DFT results

Crystal; System; Method; Remark; Result
Ru(CH2CHCHCH2)(PhEt) adsorbed on Ru(10-15) precovered with 5.9 NH per nm²; 1.69 nm² cell, PhEt: ethylbenzene; rev-vdW-DF2; "the layer rearranges into a higher form than its reference, and a lower one may exist; the search may have missed a lower arrangement of the layer"; "nearest-neighbor distance from adsorbate Ru to surface Ru 2.54 Å; smallest bond length between C of the adsorbate and Ru of the surface 2.17 Å; longest carbon-carbon bond length in the adsorbate 1.54 Å; longest ruthenium-carbon bond length in the adsorbate 2.47 Å"
Ru(dmbd) adsorbed on Al/Ru-terminated RuAl(110); dmbd: 2,3-dimethylbutadiene; rev-vdW-DF2; -; "nearest-neighbor distance from adsorbate Ru to surface Ru 2.33 Å; smallest bond length between Ru of the adsorbate and Al of the surface 2.67 Å; longest ruthenium-carbon bond length in the adsorbate 2.30 Å; longest carbon-carbon bond length in the adsorbate 1.51 Å"